DFT-PBEsol run on Zr6CN5 (C2/m) finished: average Zr-site bond length (6 nearest neighbors) = 2.288 Å
DFT-HSE06 run on ScAlTe3 (P3m1) finished: calculated minimum vertical band gap = 1.203 eV